DFT results

Q: What does r2SCAN+rVV10 give for Rh2AsTe [P4mm, tetragonal]?
A: The D(EF) with spin-orbit interaction is 0.32 per eV per atom.

Q: What does r2SCAN+rVV10 give for ZrTeSe [C2/m, monoclinic]?
A: The D(EF) with spin-orbit interaction is 0.07 per eV per atom.

Q: What does r2SCAN+rVV10 give for SnTe5 [C2/m, monoclinic]?
A: The D(EF) with spin-orbit interaction is 0.23 per eV per atom.

Q: What does r2SCAN+rVV10 give for Y5Mn2Te2 [Cmcm, orthorhombic]?
A: The D(EF) with spin-orbit interaction is 0.51 per eV per atom.